* α-cristobalite silicon dioxide (101) in P4₁2₁2, tetragonal, 8.0 Å film: r²SCAN+D4 IP 9.02 eV [lab value: SiO2 (amorphous): ionisation energy 9.4 eV]
* Si₃As₃N (0001) in P6₃/m, hexagonal, 5.7 Å film: DFT-PBEsol IP 5.36 eV
* InGa₄P₃As₂ (112̄0) in R3m, rhombohedral, 7.9 Å film: DFT-PBE IP 5.10 eV
* Mg₂ZnO₃ (101̄0) in P3̄m1, trigonal, 10.4 Å film: r²SCAN+D4 IP 4.02 eV
* B1 lithium chloride (110), 16.1 Å film: DFT-PBEsol IP 6.67 eV
* CdMgSSe (112̄0) in P3m1, trigonal, 4.2 Å film: DFT-PBE IP 6.39 eV
* MgIn₂TiN₄ (112̄0) in P6̄m2, hexagonal, 8.8 Å film: DFT-PBE IP 4.40 eV
* Pb₃Se₂Te (010) in P2₁/m, monoclinic, 4.4 Å film: HSE06@PBE IP 5.11 eV
* Hg2PBr in R3m, (11-20) surface, 8.6 Å film: DFT-PBEsol IP 5.31 eV
* GeSb2Se4, sheet: vdW-DF-C09 (remark: doubtful) IP 4.93 eV
* stannic oxide, O-site P in a sheet, 7.14% P: DFT-PBEsol (remark: doubtful) IP 7.02 eV
* Sn2S3Se in Pm, sheet, 3 layers: DFT (LDA) (remark: doubtful) IP 6.22 eV
* Mg3ZnSe4 in R-3m, (11-20) surface, 9.6 Å film: DFT-PBEsol IP 4.90 eV
* SnSb₂S₂Te₂ in R3m, rhombohedral, sheet, 1 layer: DFT-HSE06 (remark: doubtful) IP 4.74 eV
* ordered Mg₀.₅Zn₀.₅O (010) in Pmc2₁, orthorhombic, 22.4 Å film: HSE06@PBE IP 6.51 eV
* Sn2PbGeSe4, sheet: DFT (LDA) (remark: doubtful) IP 4.26 eV
* Ga₂Al₃NP₄ (010) in Cm, monoclinic, 7.4 Å film: DFT-PBEsol IP 5.56 eV
* Ge2STe in Cm, (010) surface, 12.1 Å film: DFT-HSE06 IP 5.30 eV
* LaYV₂O₈ (100) in I4̄m2, tetragonal, 3.6 Å film: DFT-PBEsol IP 6.89 eV
* HfZrSSe₂Te, sheet: HSEsol IP 5.53 eV
* CdZnTe2 in R3m, (11-20) surface, 4.4 Å film: DFT (LDA) IP 5.54 eV
* ZrTiO4 in I-4m2, (100) surface, 5.8 Å film: LDA+U IP 6.75 eV
* H₄SnN₂F₂ in C2/m, monoclinic, sheet, 2 layers: DFT-r2SCAN IP 6.24 eV
* β-gallium(III) nitride (110), 8.0 Å film: DFT (LDA) IP 6.05 eV [lab value: GaN (P63mc): ionisation energy 7.5 eV (p-type; sum of electron affinity and band gap)]